Computed values

We ran HSE06 on TiRhPtZn (I-4m2) and found that its heat of formation is -0.99 eV/atom. When Al5N4P (Imm2) is calculated with PET-OMat-S (machine-learned potential), the heat of formation is -1.13 eV/atom. When Rh2Al5 (P63/mmc) is calculated with r2SCAN+SOC, the heat of formation is -0.80 eV/atom. We ran r²SCAN on Co4Pt3Pd2Ni (P4/mmm) and found that its heat of formation is -0.07 eV/atom.